Simulation summary

Within r2SCAN+rVV10, C16H20CaO12P2 (space group P-1) is found to have a F_vib(50 K) of 198 meV per atom, a F_vib(100 K) of 197 meV per atom, a F_vib(200 K) of 191 meV per atom, a F_vib(298 K) of 182 meV per atom, a F_vib(600 K) of 135 meV per atom and a F_vib(1000 K) of 33 meV per atom.

Within r²SCAN, TiAuAl (space group P63/mmc) is found to have a F_vib(50 K) of 34 meV per atom, a F_vib(100 K) of 30 meV per atom, a F_vib(200 K) of 11 meV per atom, a F_vib(298 K) of -19 meV per atom, a F_vib(600 K) of -151 meV per atom and a F_vib(1000 K) of -385 meV per atom.